r²SCAN run on ordered In0.5Ga0.5Se0.25Te0.75 [Fmm2], (100) in-plane biaxial strain of -1.5% (remark: doubtful: the gap is so narrow that the bands may be inverted) finished: hole mass (harmonic mean over directions) = 0.302 m_e
r²SCAN run on Ti4AlC2As [P-6m2], +3% [1-100] uniaxial strain, lateral dimensions fixed finished: mean distance to the nearest neighbour = 2.300 Å, shortest distance from Ti to its first shell of neighbours = 2.139 Å, longest distance from Ti to its first shell of neighbours = 2.189 Å
optB88-vdW run on trigonal selenium (remark: doubtful: it relaxed to a cell whose proportions differ from the given one's by over 8%) finished: bulk modulus = 24 GPa [lab value: bulk modulus = 9.1 GPa (hexagonal, 298 K)]
PBEsol run on matlockite-type SrFBr [P4/nmm] (remark: without LO-TO splitting) finished: highest zone-center phonon = 288 cm-1
PBEsol run on La3AlC [Pm-3m] finished: volume = 27.0 Å³/atom
PET-OMAD-S (machine-learned potential) run on NbWO5 [Pmc2_1] finished: shear modulus (Hill average) = 24.59 GPa, Young's modulus (Hill average) = 56.07 GPa, Poisson's ratio (Hill average) = 0.140, longitudinal speed of sound in a polycrystal = 3.383 km/s, transverse speed of sound in a polycrystal = 2.188 km/s, elastic Debye temperature = 280.9 K
PBE run on SiO2 (silica) [P6_322], (0001) in-plane biaxial strain of +1.2% finished: electron effective mass = 0.57 m_e [lab value: SiO2 (amorphous): electron mass = 0.5 m_e (film, tunnelling effective mass, thermally grown thin oxide, Fowler-Nordheim tunnelling)]
PBE run on LaYSc2O6 [P-3m1], -1.5% equibiaxial strain in (0001), other strain components zero finished: calculated smallest direct gap = 3.284 eV
PBEsol run on HgPbSe2 [P4/mmm], on the lattice of HgPbS2 finished: mean distance to the nearest neighbour = 2.832 Å, mean distance from the Se site to its 6 nearest neighbours = 2.842 Å
MACE-MPA-0 (machine-learned potential) run on IrNi3Ge4 [P2_1/m] finished: shear modulus (Hill average) = 53.52 GPa, Young's modulus (Hill average) = 141.3 GPa
GW (G0W0@PBE) run on zincblende gallium phosphide, in the unit cell of AlP finished: calculated smallest direct gap = 2.785 eV [lab value: unstrained GaP (zincblende, F-43m): smallest direct gap = 2.78 eV (300 K, at zone centre)]
PBE run on PtNiGe2 [Pmn21] finished: volume = 15.6 Å³/atom